HSE predicts that calcium subnitride (R-3m, No. 166) (r2SCAN structure) (remark: without dispersion, so weakly bound layers or chains may lie too far apart) has a product ρλ of resistivity and mean free path (constant mean free path, along a) of 22.4 ×10⁻¹⁶ Ω m², a product ρλ of resistivity and mean free path (constant mean free path, along c) of 410 ×10⁻¹⁶ Ω m² and a product ρλ of resistivity and mean free path (constant mean free path, from the conductivity's mean over directions) of 32.7 ×10⁻¹⁶ Ω m².
ωB97M-V//r2SCAN+rVV10 gives AlCl3 on clean amorphous InGaZnO4 (coverage 0.86 per nm², intact) (remark: not checked against measurements; one small patch, and a learned potential made the glass; counts from the monomer, though the vapour can be largely dimers) an adsorption energy (negative if bound) of -3.98 eV.
r2SCAN + Landauer transport gives the MoSi2(110)/F/MoSi2(110) contact (C11b leads, 7.1 F atoms/nm²) (listed from the bottom up, close-packed rows parallel) (remark: this method missed its lab check on sharp joins of pure metals; an idealized interface; sensitive to the cell, as the crystal has few channels; a lower structure may exist) a specific resistance of 13.3 fΩ m², a mean electron reflection probability of 60.0 % and a Landauer conductance per area of 0.04493 ×10¹⁵ S/m².
ωB97M-V/C-PCM//B3LYP-D4 with no outer waters gives [RuO(H2O)5]^2+ + NH3 <=> [RuO(NH3)(H2O)4]^2+ + H2O (aqueous) (remark: not checked against measurements, and ωB97M-V/SMD's mean absolute error on binding constants is 8.1 log units) a log10 of the equilibrium constant at 25 °C of 13.4.
ωB97M-V//ωB97X-D3(BJ) predicts that gaseous CrO2I2 (name: diiododioxochromium) (remark: not checked against measurements; the double hybrid and the other functionals disagree; spin-contaminated) has a vertical ionization energy of 9.62 eV.
r²SCAN gives a free-standing (100) nanofilm (thickness 0.76 nm) of elemental rhodium (Fm-3m, No. 225) (4 atomic layers, with 6.9 H atoms/nm² adsorbed in an ordered layer on the top face, 300 K, current along [011]) (remark: not checked against measurements; magnetic here, unlike the bulk, perhaps spuriously; functionals differ widely on its moments) a ballistic conductance per width (Fermi level shifted by -0.2 eV) of 15.2 G₀/nm, a ballistic conductance per width (Fermi level shifted by -0.1 eV) of 14.3 G₀/nm, a ballistic conductance per width (Fermi level shifted by +0.1 eV) of 13.9 G₀/nm and a ballistic conductance per width (Fermi level shifted by +0.2 eV) of 14.2 G₀/nm.
rev-vdW-DF2 gives the surface reaction cyclo[CH2CH2CH2CH2CH2CH2](ads) → cyclo[CH2CH2CH2CH2CH2CH](ads) + H(ads) on Ru(10-15) (remark: this method missed its lab check) an activation barrier from the adsorbed reactant of 0.38 eV and an energy of the transition state relative to the gas-phase reactant of -0.44 eV.
r2SCAN+rVV10 gives the reaction [C11H19O2]* + HfCp(NMe2)3 → NMe2* + [C11H19O2]Hf(C5H5)(NMe2)2* (HfCp(NMe2)3 = (cyclopentadienyl)tris(dimethylamido)hafnium) at a full inhibitor layer of 2,2,6,6-tetramethyl-3,5-heptanedione (enol) (bound by Hthd + OH* → C11H19O2* + H2O; 1.7 per nm²) on amorphous HfO2 film surface with an areal OH density of 6.7/nm² (1.19 nm² cell) (remark: not checked against measurements; from a constrained structure, not a true saddle; one patch of a glass that a learned potential made) a transition-state energy (relative to the separated reactants) of 3.73 eV and an activation barrier (from the adsorbed state) of 4.50 eV.
GGA-PBEsol predicts that H impurity at the fcc-Cu Σ13(510)[001] STGB (one solute atom per 0.98 nm²) (remark: the same calculation in r2SCAN missed its lab check) has a segregation energy from an interstitial site in bulk Cu (negative if bound) (most stable site) of -0.28 eV.
r2SCAN+rVV10 predicts that tBuSH adsorbed on α-cristobalite SiO2(101) with 4.9 single silanols per nm² (coverage 0.61 per nm², intact) has a net Bader charge on the adsorbate of 0.06 e and a vacuum level shift on adsorption of -0.25 eV.
r²SCAN predicts that interstitial Li in amorphous ZrSiO4 (charge +1, mean over cells' lowest sites) (remark: this method missed its lab check; a learned potential made the glass) has a distance from Li to its nearest atom of 1.96 Å.
r2SCAN ΔSCF on r2SCAN+rVV10 geometries gives an N atom (in C6H18N3Sn; bonded to 2 C and Sn) of reacted Sn(NMe2)4 (split into C6H18N3Sn (on Co and Si) and C2H6N (on Si)) on adsorbate-free CoSi2(111) cut to expose an intact Si-Co-Si sandwich layer (coverage 0.91 per nm²) (remark: not checked against measurements; other products may be lower; the hole is probably overscreened in this small cell) a core-level N 1s binding-energy shift (relative to N bonded to 2 C and Sn in gaseous Sn(NMe2)4, after adding the adsorbate-free surface's work function) of 0.14 eV and a final-state (screening) part of the N 1s shift (relative to N bonded to 2 C and Sn in gaseous Sn(NMe2)4, after adding the adsorbate-free surface's work function) of -1.80 eV.